{"compound": "1T-titanium ditelluride", "system": "substitutional Cl impurity at the Te site, 1 in every 18 substituted", "method": "r2SCAN+D3(BJ)", "lattice constant a [Å]": 3.756, "c [Å]": 6.611, "⟨d_NN⟩ (dopant site, 3-fold coordination) [Å]": 2.568, "relative variation of the volume per atom [%]": -0.260}